DFT results

LaZn2Sb2 (space group P-3m1) was studied in r2SCAN+rVV10 (remark: metallic, and in good metals electrons carry most of the heat), where its ratio of bulk modulus to shear modulus equals 2.67, its longitudinal elastic wave velocity (vl) equals 3.74 km s⁻¹, its S-wave velocity VS equals 1.87 km s⁻¹, its average elastic wave velocity vm equals 2.10 km s⁻¹, its T_Debye equals 211 K and its theoretical minimum κL equals 0.47 W/m·K.
Cr₅WV₄ (space group P4/mmm) was studied in r2SCAN (remark: metallic, and in good metals electrons carry most of the heat), where its ratio of bulk modulus to shear modulus equals 2.15, its longitudinal elastic wave velocity (vl) equals 5.61 km s⁻¹, its S-wave velocity VS equals 3.01 km s⁻¹, its average elastic wave velocity vm equals 3.36 km s⁻¹, its T_Debye equals 427 K and its theoretical minimum κL equals 1.2 W/m·K.